{"formula": "AgAuAl2S4", "sg": "P2221", "xc": "DFT-r2SCAN", "remark": "doubtful: it includes the strain energy of another functional's geometry", "formation energy [eV/atom]": -0.82}